Simulation summary

MgO (space group Fm-3m), B on Mg's site next to Ti on Mg's site, charge -1, spin 1, about Cs symmetry, nucleus: O with 1 B at 1.35 Å, 4 Mg at 2.02 to 2.26 Å and 1 Ti at 2.28 Å, 2.28 Å from the atom with the most spin by hybrid DFT (HSE06) -> atomic p spin population ρp (PAW sphere) 0.015 electrons